{"formula": "rhombohedral SrLa2SnO6", "sg": "R3, no. 146", "case": "Ce substitutional on La (CeLa) (site 2 of 2), 1 in 8", "xc": "HLE17", "computed energy of the lowest unoccupied state relative to the highest occupied state [eV]": 1.360}